First-principles data

crystal  symmetry  method  density of states within about 0.2 eV of the Fermi energy [states/eV per atom]  average Fermi velocity [10⁵ m/s]
Cu1 Ru1 Ta1 Ti1  #99  SCAN  0.554  2.683